DFT results

Formula, Space group, Case, Method, Remark, Substitution energy [eV]
Cd₄Zn₃S₇, #44, "As_S (site 4 of 7), 1/14 substitution", DFT-PBEsol, -, 2.4
ZrB₂, #164, "Ni_Zr, 1/18 substitution", SevenNet-l3i5 (machine-learned potential), -, 3.3
Sn₄SeTe₃, #13, "As_Se, 1/4 substitution", DFT-PBEsol, doubtful, 0.7
BaYAgS₂Se, #63, "Sb_Se, 1/6 substitution", DFT-r2SCAN, -, 3.1
Ca₂IrSn₈, #123, "Sr_Ca, 1/8 substitution", MACE-MPA-0 (machine-learned potential), -, -0.1
Al₆C₃N₂, #166, "H_C (4-fold site), 1/9 substitution", DFT-r2SCAN, doubtful, 2.5
L21 MnCo₂Al, -, "Ir_Co, 1/16 substitution", DFT-PBEsol, -, -0.3
CsHPtF₆, #5, "Sb_Pt, 1/4 substitution", BLYP, doubtful: it includes the strain energy of another functional's geometry, -1.8
MgY₂Ni₉, #12, "Hf_Y, 1/6 substitution", MACE-MPA-0 (machine-learned potential), -, -0.2
Zr₅C₃Sn₂, #12, "S_C (site 2 of 2), 1/9 substitution", DFT-r2SCAN, -, -0.4
β-Mn-type Mo₃Al₂C, -, "Si_Al, 1/8 substitution", PET-MAD-S 1.6 (machine-learned potential), -, 0.4
V3Ag2SbS6, P31m, "Cl substituting for S (3-fold site), 1 in 18", DFT (LDA), doubtful: it includes the strain energy of another functional's geometry, 0.0
ZrW₂O₈, #31, "F_O (site 4 of 6), 1/32 substitution", vdW-DF-cx, doubtful: it includes the strain energy of another functional's geometry, 0.1
TaSi₂, #153, "Ir_Si, 1/18 substitution", DFT-r2SCAN, -, 1.1
In2Ti2O7, C2/m, "H substituting for O (2-fold site), 1 in 21", SOGGA11, doubtful: it includes the strain energy of another functional's geometry, 4.8
Ca9Sn3O2, P-3m1, "As substituting for Sn (site 2 of 2), 1 in 6", PET-OMat-S+D3(BJ) (machine-learned potential), -, 0.0
ZrNbV₂Ge₂, #99, "Hf_Nb, 1/4 substitution", DFT-PBEsol, -, -0.5
HfRhPtAl, #119, "Ga_Al, 1/8 substitution", AM05, doubtful: it includes the strain energy of another functional's geometry, 0.3
NaMgSb, #129, "Ca_Mg, 1/16 substitution", DFT-HSE06, -, -0.3
Cu2GeS3, Cmc21, "Sn substituting for Ge, 1 in 6", DFT-r2SCAN, -, 0.0
Bi₂InSb₃Te₉, #156, "Pb_Bi (site 1 of 2), 1/6 substitution", SevenNet-l3i5+D3(BJ) (machine-learned potential), -, -0.1
Cu₂ZnSnO₄, #25, "In_Cu (site 1 of 2), 1/8 substitution", DFT (LDA), doubtful: it includes the strain energy of another functional's geometry, -1.8
MgHgZn₂Se₄, #8, "Ga_Hg, 1/4 substitution", DFT (LDA), doubtful: it includes the strain energy of another functional's geometry, 0.0
IrCoCu₂Al₆, #156, "Mn_Ir, 1/4 substitution", DFT-PBEsol, -, 2.3
ZrCo3B2, R-3m, "Nb substituting for Zr (site 1 of 2), 1 in 6", MS0, doubtful: it includes the strain energy of another functional's geometry, 0.6
Ti₃Se₄, #176, "N_Se (6-fold site), 1/16 substitution", PET-OMat-S (machine-learned potential), -, 0.5
Zr₄AlN₃, #194, "C_N (site 1 of 2), 1/18 substitution", DFT-PBEsol, -, 1.7
LiCoSO4F, P-1, "Fe substituting for Co (site 1 of 2), 1 in 4", r²SCAN+rVV10, -, -0.4
zinc-blende CdSe, F-43m, "Pt substituting for Cd, 1 in 16", r²SCAN+D3(BJ)-ATM, doubtful: it includes the strain energy of another functional's geometry, 3.1
CaFeNiSi₂, #119, "Cr_Fe, 1/5 substitution", PET-OMat-S (machine-learned potential), -, 0.7
CrMn2Co, Fm-3m, "Zn substituting for Co, 1 in 8", MACE-MPA-0 (machine-learned potential), -, 0.5
Hg3Zn4Te7, Cm, "Al substituting for Zn (site 1 of 4), 1 in 12", r²SCAN+SOC, doubtful: it includes the strain energy of another functional's geometry, 0.9